Simulation summary

1. the gas-phase reaction Ga(EtCp) → Ga + EtCp: PBE0-D3(BJ) shortest Ga-C separation between the reactant's central atom and its leaving ligand 2.406 Å, longest Ga-C bond length to the leaving ligand in the reactant 2.426 Å, sum of Wiberg-Mayer bond orders to the leaving ligand 1.29, Q_Bader(L), L = leaving ligand, reactant geometry -0.49 e, electronic dissociation energy with fragments kept at their geometries in the reactant 369 kJ/mol
2. gas-phase reaction Ga(allyl)Cl2 → GaCl2 + allyl: PBE0-D3(BJ) shortest Ga-C separation between the reactant's central atom and its leaving ligand 1.953 Å, longest Ga-C bond length to the leaving ligand in the reactant 3.715 Å, sum of Wiberg-Mayer bond orders to the leaving ligand 0.92, compliance-based force constant of the bond that breaks 226 N/m, Q_Bader(L), L = leaving ligand, reactant geometry -0.30 e, electronic dissociation energy with fragments kept at their geometries in the reactant 301 kJ/mol